Relaxed structures from a DFT study of these cases:
- bis(dimethylamino)dimethylsilane adsorbed on wurtzite CoO(0001) with 5.7 bridging OH per nm² (a model of cobalt's native oxide)
- the reaction SiMe2(NMe2)2 → SiMe2(NMe2)* + NMe2* (SiMe2(NMe2)2 = bis(dimethylamino)dimethylsilane) on wurtzite CoO(0001) with 5.7 bridging OH per nm² (a model of cobalt's native oxide)
- the reaction O-H* + SiMe2(NMe2)2 → O-SiMe2(NMe2)* + HNMe2 (SiMe2(NMe2)2 = bis(dimethylamino)dimethylsilane) on wurtzite CoO(0001) with 5.7 bridging OH per nm² (a model of cobalt's native oxide)

They can include metastable forms and reference structures, such as a clean host or a free molecule. Learned potentials proposed many of the starting structures, and made any amorphous part.

A slab (C6Co48H34N2O56Si), relaxed in r2SCAN+rVV10 with the first 40 atoms held:
147
Lattice="12.7368 0 0 -6.3684 11.0304 0 0 0 30" pbc="T T F"
H 1.754 0.906 6.001
H 8.122 0.905 6.001
H 0.161 3.662 6
H 6.529 3.664 6.001
H -1.429 6.42 6.001
H 4.937 6.42 6.001
H -3.023 9.176 6.001
H 3.343 9.178 6.001
O 1.616 0.842 6.953
O 7.983 0.842 6.953
O 4.662 0.851 7.036
O 11.029 0.853 7.035
O 0.023 3.598 6.952
O 3.07 3.609 7.035
O 6.391 3.6 6.953
O 9.437 3.61 7.036
O -1.568 6.356 6.953
O 1.477 6.366 7.036
O 4.799 6.357 6.953
O 7.845 6.368 7.035
O -3.161 9.113 6.953
O -0.115 9.124 7.035
O 3.206 9.114 6.953
O 6.253 9.126 7.036
Co -0.131 1.685 7.573
Co 6.238 1.686 7.574
Co -1.722 4.443 7.574
Co 4.645 4.444 7.574
Co -3.314 7.199 7.574
Co 3.053 7.201 7.574
Co -4.906 9.958 7.574
Co 1.46 9.959 7.574
Co 3.228 1.888 7.74
Co 9.595 1.89 7.74
Co 1.635 4.645 7.739
Co 8.002 4.647 7.74
Co 0.044 7.403 7.741
Co 6.411 7.405 7.74
Co -1.55 10.16 7.74
Co 4.818 10.162 7.739
O 6.33 1.772 9.521
O -0.079 1.892 9.516
O 4.777 4.54 9.507
O -1.665 4.648 9.517
O 3.173 7.296 9.514
O -3.26 7.406 9.51
O 1.578 10.058 9.514
O -4.86 10.154 9.507
O 3.244 1.793 9.695
O 9.535 1.921 9.706
O 1.656 4.551 9.703
O 7.963 4.676 9.704
O 0.065 7.316 9.704
O 6.366 7.431 9.702
O -1.528 10.09 9.706
O 4.764 10.196 9.702
Co 7.939 0.874 10.139
Co 1.533 0.972 10.12
Co 6.373 3.619 10.131
Co -0.065 3.74 10.14
Co 4.776 6.381 10.132
Co -1.658 6.499 10.131
Co 3.176 9.143 10.134
Co -3.247 9.258 10.117
Co 4.81 0.89 10.444
Co 11.121 1.012 10.39
Co 3.256 3.627 10.38
Co 9.543 3.767 10.404
Co 1.652 6.391 10.383
Co 7.951 6.523 10.396
Co 0.053 9.159 10.386
Co 6.348 9.278 10.388
O 8.015 0.673 12.045
O 1.44 1.006 12.023
O 6.49 3.425 12.035
O 4.872 6.185 12.037
O -1.744 6.592 12.044
O 3.259 8.941 12.04
O -3.328 9.336 12.028
O -0.134 3.824 12.071
O 3.361 3.555 12.348
O 4.822 0.826 12.443
O 11.058 1.076 12.397
O 9.523 3.838 12.409
O 1.723 6.312 12.386
O 7.91 6.588 12.397
O 0.115 9.075 12.383
O 6.284 9.333 12.383
Co -0.018 2.015 12.762
Co 1.626 4.408 12.815
Co 5.009 4.431 12.839
Co 3.399 7.194 12.841
Co -3.207 7.58 12.844
Co 1.787 9.955 12.849
Co -4.815 10.289 12.833
Co 6.526 1.672 12.853
Co 9.343 1.922 12.87
Co 7.801 4.671 12.874
Co -1.59 4.831 12.865
Co -0.005 7.178 12.855
Co 6.19 7.423 12.868
Co -1.618 9.946 12.862
Co 4.581 10.188 12.865
Co 3.049 1.703 13.093
O 1.36 2.814 14.006
O -0.619 5.91 14.225
O -2.226 8.627 14.241
O 2.552 0.151 14.285
O 7.924 1.985 14.266
O 6.372 4.743 14.267
O 4.766 7.492 14.272
O 3.162 10.259 14.269
H -3.202 10.585 14.733
H 9.379 0.006 14.819
H 7.781 2.758 14.824
H 6.225 5.52 14.819
H -1.617 8.117 14.787
H 4.625 8.27 14.824
H -0.024 5.54 14.908
H 1.276 2.749 14.987
H 2.665 5.959 15.371
H -1.653 3.688 15.586
H 2.686 4.216 15.661
H 0.673 0.539 15.845
H -0.797 1.522 15.892
C 2.445 5.179 16.112
H 0.937 7.33 16.264
C 0.098 1.246 16.452
N 1.04 5.242 16.494
H 2.755 1.397 16.661
N 0.926 2.425 16.718
C -1.586 3.933 16.65
H -2.027 4.926 16.77
H 3.124 5.349 16.962
C 0.71 6.566 17.017
H 10.533 3.223 17.207
Si 0.179 3.912 17.24
H -0.355 6.637 17.247
C 2.186 2.032 17.347
H -0.212 0.741 17.378
H 2.792 2.907 17.586
H 1.278 6.811 17.926
H 2.018 1.471 18.277
C 0.236 4.068 19.104
H -0.27 4.974 19.448
H 1.262 4.105 19.477
H -0.259 3.217 19.58

A slab (C6Co48H34N2O56Si), relaxed in r2SCAN+rVV10 with the first 40 atoms held:
147
Lattice="12.7368 0 0 -6.3684 11.0304 0 0 0 30" pbc="T T F"
H 1.754 0.906 6.001
H 8.122 0.905 6.001
H 0.161 3.662 6
H 6.529 3.664 6.001
H -1.429 6.42 6.001
H 4.937 6.42 6.001
H -3.023 9.176 6.001
H 3.343 9.178 6.001
O 1.616 0.842 6.953
O 7.983 0.842 6.953
O 4.662 0.851 7.036
O 11.029 0.853 7.035
O 0.023 3.598 6.952
O 3.07 3.609 7.035
O 6.391 3.6 6.953
O 9.437 3.61 7.036
O -1.568 6.356 6.953
O 1.477 6.366 7.036
O 4.799 6.357 6.953
O 7.845 6.368 7.035
O -3.161 9.113 6.953
O -0.115 9.124 7.035
O 3.206 9.114 6.953
O 6.253 9.126 7.036
Co -0.131 1.685 7.573
Co 6.238 1.686 7.574
Co -1.722 4.443 7.574
Co 4.645 4.444 7.574
Co -3.314 7.199 7.574
Co 3.053 7.201 7.574
Co -4.906 9.958 7.574
Co 1.46 9.959 7.574
Co 3.228 1.888 7.74
Co 9.595 1.89 7.74
Co 1.635 4.645 7.739
Co 8.002 4.647 7.74
Co 0.044 7.403 7.741
Co 6.411 7.405 7.74
Co -1.55 10.16 7.74
Co 4.818 10.162 7.739
O 6.356 1.785 9.513
O -0.084 1.898 9.511
O 4.761 4.54 9.515
O -1.678 4.662 9.513
O 3.166 7.294 9.515
O -3.265 7.414 9.512
O 1.576 10.05 9.514
O -4.865 10.178 9.511
O 3.243 1.794 9.703
O 9.542 1.921 9.702
O 1.659 4.555 9.702
O 7.948 4.685 9.702
O 0.061 7.305 9.704
O 6.357 7.439 9.703
O -1.523 10.066 9.701
O 4.766 10.196 9.703
Co 7.955 0.867 10.133
Co 1.516 0.991 10.141
Co 6.364 3.63 10.138
Co -0.072 3.749 10.119
Co 4.77 6.386 10.139
Co -1.666 6.508 10.148
Co 3.18 9.14 10.135
Co -3.257 9.266 10.118
Co 4.835 0.876 10.38
Co 11.127 1.012 10.395
Co 3.244 3.632 10.389
Co 9.533 3.77 10.387
Co 1.648 6.391 10.399
Co 7.944 6.533 10.397
Co 0.06 9.141 10.395
Co 6.35 9.286 10.396
O 8.045 0.664 12.037
O 6.458 3.428 12.042
O -0.152 3.844 12.032
O 4.86 6.186 12.043
O 3.278 8.94 12.039
O -3.349 9.373 12.027
O 1.429 1.1 12.058
O -1.759 6.601 12.064
O 4.909 0.792 12.376
O 11.085 1.08 12.395
O 3.32 3.536 12.389
O 9.481 3.827 12.385
O 1.716 6.3 12.396
O 7.902 6.605 12.394
O 0.141 9.041 12.39
O 6.31 9.351 12.396
Co 6.576 1.68 12.849
Co -0.041 2.082 12.849
Co 1.592 4.398 12.849
Co -1.638 4.812 12.825
Co -1.591 9.921 12.834
Co 1.802 9.947 12.846
Co -4.811 10.348 12.843
Co 3.18 1.636 12.867
Co 9.365 1.914 12.868
Co 4.985 4.438 12.853
Co 7.778 4.686 12.868
Co -0.028 7.146 12.913
Co 3.385 7.194 12.856
Co 6.186 7.435 12.877
Co -3.217 7.609 12.859
Co 4.596 10.193 12.869
O 2.551 0.343 14.238
O 0.939 3.133 14.244
O -0.609 5.763 14.223
O -2.216 8.671 14.193
O 7.947 1.977 14.268
O 6.36 4.75 14.265
O 4.76 7.506 14.269
O 3.173 10.264 14.263
H 0.011 5.196 14.699
H 9.395 0.002 14.827
H 1.526 2.643 14.83
H 7.806 2.747 14.831
H 6.223 5.516 14.834
H 4.619 8.277 14.831
H -3.21 10.851 14.774
H -1.627 8.327 14.897
H -3.601 6.443 15.016
H 1.236 8.404 15.142
H -0.203 10.291 15.479
H -4.239 8.683 15.88
H -2.643 5.373 16.046
C -3.428 6.127 16.065
H 0.994 6.915 16.069
C 0.921 8 16.117
H 8.377 5.659 16.413
N -0.437 8.42 16.419
C -0.534 9.873 16.44
H -1.568 10.189 16.597
H -0.524 5.274 16.915
N -3.071 7.246 16.905
C -4.096 8.271 16.891
H 1.652 8.369 16.853
H 7.679 7.861 17.225
H 0.088 10.327 17.226
Si -1.477 7.508 17.509
H -3.837 9.094 17.559
C -0.682 5.854 17.825
H 0.287 5.978 18.315
H -1.318 5.265 18.489
H -2.03 9.482 18.966
C -1.629 8.476 19.101
H -0.64 8.589 19.555
H -2.27 7.957 19.816

A slab (C6Co48H34N2O56Si), relaxed in r2SCAN+rVV10 with the first 40 atoms held:
147
Lattice="12.7368 0 0 -6.3684 11.0304 0 0 0 30" pbc="T T F"
H 1.754 0.906 6.001
H 8.122 0.905 6.001
H 0.161 3.662 6
H 6.529 3.664 6.001
H -1.429 6.42 6.001
H 4.937 6.42 6.001
H -3.023 9.176 6.001
H 3.343 9.178 6.001
O 1.616 0.842 6.953
O 7.983 0.842 6.953
O 4.662 0.851 7.036
O 11.029 0.853 7.035
O 0.023 3.598 6.952
O 3.07 3.609 7.035
O 6.391 3.6 6.953
O 9.437 3.61 7.036
O -1.568 6.356 6.953
O 1.477 6.366 7.036
O 4.799 6.357 6.953
O 7.845 6.368 7.035
O -3.161 9.113 6.953
O -0.115 9.124 7.035
O 3.206 9.114 6.953
O 6.253 9.126 7.036
Co -0.131 1.685 7.573
Co 6.238 1.686 7.574
Co -1.722 4.443 7.574
Co 4.645 4.444 7.574
Co -3.314 7.199 7.574
Co 3.053 7.201 7.574
Co -4.906 9.958 7.574
Co 1.46 9.959 7.574
Co 3.228 1.888 7.74
Co 9.595 1.89 7.74
Co 1.635 4.645 7.739
Co 8.002 4.647 7.74
Co 0.044 7.403 7.741
Co 6.411 7.405 7.74
Co -1.55 10.16 7.74
Co 4.818 10.162 7.739
O 6.352 1.784 9.513
O -0.084 1.888 9.507
O 4.736 4.527 9.521
O -1.672 4.651 9.518
O 3.186 7.3 9.505
O -3.258 7.405 9.516
O 1.58 10.052 9.514
O -4.851 10.167 9.509
O 3.245 1.819 9.707
O 9.541 1.924 9.703
O 1.651 4.549 9.695
O 7.945 4.677 9.706
O 0.064 7.309 9.705
O 6.37 7.434 9.703
O -1.529 10.075 9.703
O 4.776 10.194 9.7
Co 7.953 0.871 10.129
Co 1.526 0.988 10.118
Co 6.348 3.631 10.136
Co -0.061 3.735 10.132
Co 4.781 6.376 10.127
Co -1.658 6.497 10.144
Co 3.188 9.141 10.125
Co -3.251 9.255 10.13
Co 4.825 0.888 10.387
Co 11.127 1.01 10.389
Co 3.216 3.648 10.449
Co 9.532 3.769 10.397
Co 1.667 6.383 10.374
Co 7.95 6.523 10.403
Co 0.057 9.151 10.382
Co 6.36 9.282 10.393
O 8.034 0.665 12.034
O 1.442 1.067 12.029
O 6.426 3.425 12.043
O -0.154 3.78 12.035
O 4.908 6.174 12.028
O 3.291 8.941 12.03
O -3.34 9.338 12.045
O -1.731 6.588 12.075
O 1.779 6.319 12.34
O 4.882 0.803 12.384
O 11.059 1.063 12.385
O 3.224 3.587 12.447
O 9.472 3.834 12.406
O 7.936 6.587 12.408
O 0.126 9.074 12.387
O 6.319 9.344 12.392
Co 6.559 1.674 12.844
Co -0.041 2.025 12.837
Co 4.935 4.422 12.849
Co -1.611 4.784 12.788
Co 0.039 7.167 12.789
Co 3.434 7.185 12.83
Co 1.815 9.944 12.826
Co -4.801 10.339 12.839
Co 3.148 1.679 12.87
Co 9.352 1.913 12.86
Co 7.749 4.673 12.872
Co 6.217 7.426 12.863
Co -3.185 7.584 12.88
Co -1.609 9.934 12.85
Co 4.602 10.182 12.865
Co 1.454 4.473 13.112
O -0.216 5.597 14.006
O 2.543 0.349 14.24
O -2.242 8.689 14.246
O 7.931 1.961 14.268
O 0.948 2.918 14.287
O 6.326 4.733 14.265
O 4.799 7.489 14.259
O 3.174 10.242 14.269
H 1.552 2.334 14.763
H 7.778 2.731 14.828
H 6.176 5.508 14.818
H 4.652 8.261 14.819
H -3.216 10.858 14.775
H 3.03 11.029 14.808
H -0.287 5.685 14.989
H -1.644 8.404 14.96
H 1.739 7.295 15.109
H 0.901 9.541 15.408
H -0.589 10.483 15.547
H -2.406 5.016 16.002
H -2.434 6.775 16.134
C 0.113 9.845 16.099
C 1.913 7.225 16.188
H 2.449 6.288 16.361
H -0.393 3.778 16.532
H 2.581 8.043 16.467
C -2.079 5.864 16.616
N -0.592 8.685 16.64
N -0.626 5.862 16.709
H -2.45 9.637 16.902
H 0.567 10.467 16.885
Si 0.313 7.281 17.132
C -0.126 4.586 17.22
H 0.963 4.602 17.286
C -1.696 9.109 17.496
H -2.567 5.769 17.598
H -2.183 8.25 17.959
H -0.528 4.354 18.216
H -1.359 9.782 18.296
C 0.644 7.306 18.973
H 1.224 6.435 19.288
H 1.214 8.196 19.252
H -0.281 7.31 19.554

A slab (C6Co48H34N2O56Si), relaxed in r2SCAN+rVV10 with the first 40 atoms held:
147
Lattice="12.7368 0 0 -6.3684 11.0304 0 0 0 30" pbc="T T F"
H 1.754 0.906 6.001
H 8.122 0.905 6.001
H 0.161 3.662 6
H 6.529 3.664 6.001
H -1.429 6.42 6.001
H 4.937 6.42 6.001
H -3.023 9.176 6.001
H 3.343 9.178 6.001
O 1.616 0.842 6.953
O 7.983 0.842 6.953
O 4.662 0.851 7.036
O 11.029 0.853 7.035
O 0.023 3.598 6.952
O 3.07 3.609 7.035
O 6.391 3.6 6.953
O 9.437 3.61 7.036
O -1.568 6.356 6.953
O 1.477 6.366 7.036
O 4.799 6.357 6.953
O 7.845 6.368 7.035
O -3.161 9.113 6.953
O -0.115 9.124 7.035
O 3.206 9.114 6.953
O 6.253 9.126 7.036
Co -0.131 1.685 7.573
Co 6.238 1.686 7.574
Co -1.722 4.443 7.574
Co 4.645 4.444 7.574
Co -3.314 7.199 7.574
Co 3.053 7.201 7.574
Co -4.906 9.958 7.574
Co 1.46 9.959 7.574
Co 3.228 1.888 7.74
Co 9.595 1.89 7.74
Co 1.635 4.645 7.739
Co 8.002 4.647 7.74
Co 0.044 7.403 7.741
Co 6.411 7.405 7.74
Co -1.55 10.16 7.74
Co 4.818 10.162 7.739
O 6.352 1.78 9.513
O -0.084 1.899 9.51
O 4.761 4.537 9.514
O -1.678 4.662 9.512
O 3.165 7.293 9.515
O -3.268 7.415 9.513
O 1.575 10.046 9.515
O -4.856 10.176 9.513
O 3.247 1.795 9.702
O 9.541 1.918 9.701
O 1.656 4.557 9.701
O 7.947 4.682 9.702
O 0.06 7.307 9.703
O 6.361 7.436 9.703
O -1.527 10.066 9.704
O 4.769 10.194 9.702
Co 7.953 0.864 10.129
Co 1.519 0.992 10.135
Co 6.362 3.626 10.138
Co -0.072 3.749 10.121
Co 4.771 6.384 10.131
Co -1.667 6.509 10.143
Co 3.181 9.139 10.132
Co -3.254 9.262 10.136
Co 4.833 0.874 10.392
Co 11.128 1.011 10.393
Co 3.24 3.633 10.39
Co 9.532 3.768 10.384
Co 1.645 6.392 10.4
Co 7.947 6.528 10.4
Co 0.056 9.141 10.398
Co 6.355 9.285 10.391
O 8.042 0.661 12.032
O 6.45 3.419 12.041
O -0.154 3.847 12.034
O 4.864 6.182 12.035
O 3.286 8.938 12.036
O -3.342 9.357 12.049
O 1.429 1.099 12.051
O -1.759 6.605 12.058
O 4.901 0.784 12.389
O 11.089 1.078 12.391
O 3.311 3.543 12.388
O 9.48 3.821 12.381
O 1.712 6.311 12.396
O 7.915 6.59 12.401
O 0.137 9.045 12.395
O 6.319 9.348 12.39
Co -0.039 2.083 12.846
Co -1.643 4.814 12.819
Co 1.807 9.941 12.836
Co -4.806 10.351 12.84
Co 3.173 1.646 12.87
Co 6.573 1.671 12.851
Co 9.366 1.907 12.861
Co 1.583 4.41 12.858
Co 4.98 4.436 12.85
Co 7.773 4.672 12.868
Co -0.033 7.157 12.92
Co 3.393 7.192 12.851
Co 6.198 7.428 12.858
Co -3.209 7.591 12.882
Co -1.594 9.911 12.865
Co 4.607 10.189 12.864
O 2.536 0.361 14.237
O 0.943 3.13 14.239
O -0.64 5.789 14.214
O -2.224 8.652 14.231
O 7.95 1.961 14.267
O 6.353 4.743 14.261
O 4.788 7.489 14.258
O 3.179 10.279 14.251
H -0.035 5.256 14.742
H 9.398 0.029 14.798
H 1.522 2.647 14.839
H 7.814 2.721 14.843
H 6.211 5.512 14.825
H 4.671 8.241 14.849
H -3.228 10.885 14.791
H -1.674 8.365 14.984
H 2.07 6.529 15.126
H -0.498 10.512 15.332
H 0.971 9.553 15.568
C 0.103 9.974 16.079
C 2.011 6.241 16.192
H 3.053 8.772 16.223
H 1.262 5.455 16.295
H 2.985 5.809 16.454
H -2.539 9.914 16.537
H -1.158 5.865 16.684
N -0.691 8.918 16.692
H 0.458 10.729 16.8
N 1.707 7.357 17.058
C 2.812 8.289 17.181
C -1.897 9.466 17.303
H 3.713 7.773 17.539
C -0.906 6.184 17.697
Si 0.147 7.718 17.677
H -2.476 8.675 17.785
H 2.574 9.078 17.895
H -1.677 10.239 18.055
H -0.402 5.363 18.212
H -1.842 6.37 18.227
C 0.333 8.414 19.407
H 0.783 9.41 19.414
H -0.641 8.502 19.893
H 0.955 7.764 20.026

A slab (C6Co48H34N2O56Si), relaxed in r2SCAN+rVV10 with the first 40 atoms held:
147
Lattice="12.7368 0 0 -6.3684 11.0304 0 0 0 30" pbc="T T F"
H 1.754 0.906 6.001
H 8.122 0.905 6.001
H 0.161 3.662 6
H 6.529 3.664 6.001
H -1.429 6.42 6.001
H 4.937 6.42 6.001
H -3.023 9.176 6.001
H 3.343 9.178 6.001
O 1.616 0.842 6.953
O 7.983 0.842 6.953
O 4.662 0.851 7.036
O 11.029 0.853 7.035
O 0.023 3.598 6.952
O 3.07 3.609 7.035
O 6.391 3.6 6.953
O 9.437 3.61 7.036
O -1.568 6.356 6.953
O 1.477 6.366 7.036
O 4.799 6.357 6.953
O 7.845 6.368 7.035
O -3.161 9.113 6.953
O -0.115 9.124 7.035
O 3.206 9.114 6.953
O 6.253 9.126 7.036
Co -0.131 1.685 7.573
Co 6.238 1.686 7.574
Co -1.722 4.443 7.574
Co 4.645 4.444 7.574
Co -3.314 7.199 7.574
Co 3.053 7.201 7.574
Co -4.906 9.958 7.574
Co 1.46 9.959 7.574
Co 3.228 1.888 7.74
Co 9.595 1.89 7.74
Co 1.635 4.645 7.739
Co 8.002 4.647 7.74
Co 0.044 7.403 7.741
Co 6.411 7.405 7.74
Co -1.55 10.16 7.74
Co 4.818 10.162 7.739
O 6.348 1.783 9.514
O -0.078 1.901 9.508
O 4.756 4.54 9.516
O -1.677 4.662 9.512
O 3.165 7.291 9.515
O -3.267 7.415 9.515
O 1.572 10.05 9.514
O -4.853 10.172 9.511
O 3.25 1.797 9.703
O 9.536 1.924 9.699
O 1.66 4.554 9.701
O 7.946 4.681 9.702
O 0.064 7.308 9.705
O 6.355 7.433 9.703
O -1.527 10.067 9.704
O 4.767 10.192 9.699
Co 7.949 0.868 10.13
Co 1.524 0.989 10.131
Co 6.358 3.629 10.137
Co -0.07 3.752 10.122
Co 4.766 6.383 10.145
Co -1.664 6.508 10.142
Co 3.177 9.139 10.127
Co -3.253 9.262 10.139
Co 4.833 0.874 10.395
Co 11.126 1.014 10.374
Co 3.241 3.632 10.4
Co 9.533 3.771 10.387
Co 1.648 6.387 10.403
Co 7.943 6.528 10.395
Co 0.056 9.144 10.4
Co 6.355 9.282 10.386
O 8.036 0.67 12.032
O 1.437 1.089 12.044
O 6.447 3.429 12.041
O -0.154 3.849 12.034
O 3.271 8.946 12.031
O 4.856 6.187 12.052
O -1.748 6.607 12.059
O -3.336 9.364 12.055
O 4.903 0.781 12.394
O 11.076 1.083 12.366
O 3.312 3.536 12.399
O 9.487 3.832 12.384
O 1.722 6.294 12.399
O 7.905 6.594 12.396
O 0.132 9.052 12.397
O 6.318 9.351 12.381
Co -0.047 2.066 12.82
Co -1.631 4.818 12.832
Co 1.803 9.957 12.844
Co 4.604 10.199 12.836
Co -4.809 10.347 12.846
Co 3.174 1.64 12.879
Co 6.569 1.682 12.853
Co 9.363 1.917 12.858
Co 1.577 4.39 12.887
Co 4.976 4.437 12.861
Co 7.775 4.676 12.867
Co -0.009 7.148 12.894
Co 3.383 7.203 12.857
Co 6.188 7.434 12.866
Co -3.216 7.591 12.857
Co -1.592 9.913 12.877
O 2.535 0.35 14.243
O 0.915 3.073 14.221
O -0.646 5.82 14.233
O -2.237 8.635 14.249
O 3.198 10.292 14.239
O 7.949 1.983 14.258
O 6.361 4.746 14.264
O 4.766 7.569 14.259
H 9.428 0.027 14.808
H 1.484 2.59 14.83
H 7.812 2.737 14.842
H -0.064 5.329 14.826
H 4.639 8.384 14.76
H -3.253 10.885 14.832
H 6.242 5.494 14.86
H -1.663 8.174 14.87
H 0.913 7.882 15.038
H 2.488 5.087 15.076
H 3.912 5.801 15.841
H 3.684 4.044 15.864
H 2.305 8.603 15.861
C 3.17 5.011 15.952
C 1.239 8.404 15.965
H 0.722 9.375 15.974
H -0.935 6.865 16.543
H 0.727 3.989 16.691
H 4.203 7.693 16.883
N 2.472 5.11 17.213
N 0.949 7.645 17.155
H 2.084 3.051 17.328
C 1.552 4.007 17.42
C -0.473 7.451 17.353
H -0.989 8.421 17.399
Si 2.16 6.667 17.923
C 3.763 7.621 17.879
H -0.668 6.933 18.292
H 3.615 8.636 18.254
H 1.122 4.047 18.421
H 4.497 7.125 18.519
C 1.618 6.374 19.685
H 0.664 5.855 19.781
H 2.368 5.778 20.208
H 1.522 7.33 20.204

A slab (C6Co48H34N2O56Si), relaxed in r2SCAN+rVV10 with the first 40 atoms held:
147
Lattice="12.7368 0 0 -6.3684 11.0304 0 0 0 30" pbc="T T F"
H 1.754 0.906 6.001
H 8.122 0.905 6.001
H 0.161 3.662 6
H 6.529 3.664 6.001
H -1.429 6.42 6.001
H 4.937 6.42 6.001
H -3.023 9.176 6.001
H 3.343 9.178 6.001
O 1.616 0.842 6.953
O 7.983 0.842 6.953
O 4.662 0.851 7.036
O 11.029 0.853 7.035
O 0.023 3.598 6.952
O 3.07 3.609 7.035
O 6.391 3.6 6.953
O 9.437 3.61 7.036
O -1.568 6.356 6.953
O 1.477 6.366 7.036
O 4.799 6.357 6.953
O 7.845 6.368 7.035
O -3.161 9.113 6.953
O -0.115 9.124 7.035
O 3.206 9.114 6.953
O 6.253 9.126 7.036
Co -0.131 1.685 7.573
Co 6.238 1.686 7.574
Co -1.722 4.443 7.574
Co 4.645 4.444 7.574
Co -3.314 7.199 7.574
Co 3.053 7.201 7.574
Co -4.906 9.958 7.574
Co 1.46 9.959 7.574
Co 3.228 1.888 7.74
Co 9.595 1.89 7.74
Co 1.635 4.645 7.739
Co 8.002 4.647 7.74
Co 0.044 7.403 7.741
Co 6.411 7.405 7.74
Co -1.55 10.16 7.74
Co 4.818 10.162 7.739
O -0.05 1.838 9.513
O 6.345 1.784 9.514
O 4.761 4.547 9.509
O -1.648 4.612 9.514
O 3.166 7.308 9.509
O -3.241 7.366 9.517
O -4.828 10.119 9.519
O 1.564 10.059 9.515
O 3.234 1.836 9.701
O 9.557 1.903 9.707
O 1.642 4.6 9.698
O 7.964 4.663 9.705
O 0.047 7.363 9.701
O 6.374 7.421 9.705
O -1.543 10.113 9.706
O 4.781 10.177 9.706
Co 1.564 0.941 10.135
Co 7.947 0.873 10.13
Co 6.358 3.628 10.126
Co -0.03 3.696 10.1
Co 4.765 6.391 10.123
Co -1.623 6.466 10.123
Co -3.214 9.217 10.134
Co 3.169 9.151 10.128
Co 4.809 0.917 10.423
Co 11.14 0.988 10.397
Co 3.222 3.674 10.401
Co 9.545 3.748 10.391
Co 1.626 6.439 10.404
Co 7.953 6.505 10.396
Co 0.031 9.192 10.43
Co 6.362 9.263 10.395
O 8.024 0.678 12.038
O 6.439 3.432 12.032
O -0.083 3.626 12.013
O 4.843 6.193 12.029
O -1.652 6.436 12.041
O 3.249 8.955 12.035
O 1.534 0.896 12.054
O -3.244 9.173 12.057
O 4.821 0.893 12.399
O 11.08 1.037 12.405
O 3.241 3.652 12.368
O 9.488 3.803 12.399
O 1.64 6.414 12.369
O 7.889 6.551 12.405
O 0.046 9.164 12.409
O 6.302 9.307 12.407
Co -1.539 4.663 12.737
Co 6.536 1.679 12.839
Co 0.044 1.89 12.792
Co 4.948 4.435 12.819
Co 3.349 7.194 12.819
Co -3.146 7.406 12.772
Co 1.76 9.953 12.84
Co -4.735 10.168 12.775
Co 9.359 1.888 12.865
Co 7.765 4.64 12.876
Co 6.167 7.397 12.878
Co 4.582 10.158 12.875
Co 3.084 1.779 13.039
Co 1.475 4.507 12.967
Co -0.09 7.275 13.05
Co -1.692 10.039 13.04
O -0.158 5.405 14.046
O 1.432 2.646 14.071
O -1.776 8.167 14.101
O -3.357 10.932 14.104
O 7.933 1.983 14.264
O 6.321 4.723 14.265
O 4.724 7.467 14.268
O 3.151 10.247 14.269
H 9.37 -0.001 14.812
H 7.783 2.764 14.81
H 6.169 5.507 14.805
H 4.574 8.249 14.812
H 1.402 2.892 15.013
H -0.267 5.173 14.989
H -1.95 3.417 15.125
H 3.168 4.565 15.141
H -1.883 8.147 15.054
H -3.496 10.95 15.053
H 1.876 5.658 15.659
H -0.634 2.453 15.797
C 2.604 4.925 16.013
H -2.397 5.619 15.97
C -1.412 3.176 16.053
H 3.467 2.452 16.189
N -0.83 4.388 16.623
H 10.609 2.697 16.736
N 1.939 3.803 16.677
H 3.32 5.436 16.671
C -1.863 5.379 16.899
C 2.91 2.79 17.072
H -1.421 6.299 17.281
H 2.412 1.926 17.51
H -2.607 5.022 17.626
Si 0.554 4.181 17.665
H 3.647 3.17 17.796
H 0.917 6.635 17.923
H 0.138 1.813 18.334
C 0.816 5.778 18.592
C 0.279 2.766 18.849
H 1.74 5.71 19.173
H 0.003 5.99 19.29
H -0.626 2.955 19.433
H 1.107 2.647 19.552
